First-principles data

Task: estimate the r2SCAN+rVV10 result for NbNi2TeSe2 (P21/m).
Answer: electric field gradient (EFG) V$_{zz}$ at niobium nuclei -4.19 ×10²¹ V/m², η$_Q$(Nb) 0.10, magnitude of the Nb quadrupole coupling constant 32.4 MHz, max. NQR freq. (Nb) 5.40 MHz, electric field gradient (EFG) V$_{zz}$ at tellurium nuclei 27.7 ×10²¹ V/m² and η$_Q$(Te) 0.98

Task: estimate the r²SCAN result for WGaAl$_4$ (P6$_3$22).
Answer: electric field gradient (EFG) V$_{zz}$ at tungsten nuclei 8.01 ×10²¹ V/m², η$_Q$(W) 0.00, electric field gradient (EFG) V$_{zz}$ at gallium nuclei 3.25 ×10²¹ V/m², η$_Q$(Ga) 0.00, magnitude of the Ga quadrupole coupling constant 13.4 MHz and max. NQR freq. (Ga) 6.71 MHz